Simulation summary

Compound & Space group & Functional & Volume [Å³ per atom] \\
\hline
ordered K$_{0.5}$Li$_{0.5}$BeP & C2/m, No. 12 & LC-ωPBE & 16.8 \\